We ran rev-vdW-DF2 on N adatom on Ni/Si-terminated NiSi(111) and found that its shortest N-Si distance (adsorbate N, surface Si) is 1.78 Å.

We ran rev-vdW-DF2 on surface-bound SiBr₂N(CH₃)₂ on (101̄1)-oriented hexagonal MoSi₂ with silicon termination and found that its shortest N-Si distance (adsorbate N, surface Si) is 2.03 Å, its shortest Si-Mo distance (adsorbate Si, surface Mo) is 2.50 Å, its shortest bond from adsorbate Si to surface Si is 2.75 Å, its C–N bond length in the adsorbate is 1.49 Å, its N–Si bond length in the adsorbate is 1.95 Å and its r_max(Si–Br), adsorbate-internal bonds is 2.35 Å.

We ran rev-vdW-DF2 on NH₃ on clean CoSi₂(111) with a Si-Co-Si trilayer termination (coverage 0.91 per nm², intact) and found that its shortest adsorbate–surface N–Si distance is 1.98 Å.

We ran r2SCAN+rVV10 on atomic N adsorbed on Si(111), with one H on each top Si atom (coverage 0.87 per nm²) (remark: at best metastable, as a reacted form is lower in r2SCAN+rVV10; a bond of the surface opens) and found that its shortest adsorbate–surface N–Si distance is 1.74 Å.

When HMe-amd adsorbed on Si-terminated NiSi2(111) (HMe-amd: N,N'-dimethylacetamidine) is calculated with rev-vdW-DF2, the shortest N-Si distance (adsorbate N, surface Si) is 1.90 Å, the r_max(C–N), adsorbate-internal bonds is 1.47 Å and the length of the C–C bond in the adsorbed state is 1.50 Å.